Crystal & Space group & Case & Functional & Remark & Result \\
\hline
CuAu-I ordered InGaAs$_2$ & P$\bar{4}$m2 & pair made of a Si substitutional on In and a Ga-site vacancy (SiIn–VGa), ordered alloy, ground-state structure in each charge state & hybrid DFT (HSE06) & not checked against measurements & transition level above the valence band top at a hydrostatic volume change of +1.5% (0/-1) 0.156 eV; transition level above the valence band top at +2% biaxial strain in the (001) plane (0/-1) 0.214 eV; transition level above the valence band top at -1% strain under uniaxial stress along [100] of the tetragonal cell in the most favourable orientation (0/-1) 0.056 eV; transition level above the valence band top at +1% strain under uniaxial stress along [100] of the tetragonal cell in the most favourable orientation (0/-1) 0.120 eV \\
anatase TiO2 & I41/amd & Fe on Ti's site, in its lowest form at each charge & hybrid DFT (HSE06) & an unsure charge correction; the supercell may bias an open shell's anisotropy; not checked against measurements & transition level above the valence band top at a hydrostatic volume change of +1.5% (0/-1) 1.072 eV; transition level above the valence band top at +2% biaxial strain in the (001) plane (0/-1) 1.135 eV; transition level above the valence band top at +1% strain under uniaxial stress along [100] (0/-1) 1.147 eV \\
β-silicon nitride & - & O at an interstitial site ($\mathrm{O_{i}}$), lowest-energy configuration for each charge state & hybrid DFT (HSE06) & the supercell may bias an open shell's anisotropy; not checked against measurements & transition level above the valence band top at a hydrostatic volume change of +1.5% (+1/0) 0.235 eV; transition level above the valence band top at +2% biaxial strain in the (001) plane (+1/0) 0.738 eV; transition level above the valence band top at +1% strain under uniaxial stress along [100] in the most favourable orientation (+1/0) 0.135 eV \\
silicon & - & pair made of substitutional Zn and O at an interstitial site ($\mathrm{Zn_{Si}}$–$\mathrm{O_{i}}$), lowest-energy configuration for each charge state & hybrid DFT (HSE06) & - & transition level above the valence band top at a hydrostatic volume change of +1.5% (0/-1) 0.906 eV; transition level above the valence band top at +2% biaxial strain in the (001) plane in the most favourable orientation (0/-1) 0.782 eV; transition level above the valence band top at +1% strain under uniaxial stress along [110] in the most favourable orientation (0/-1) 0.887 eV \\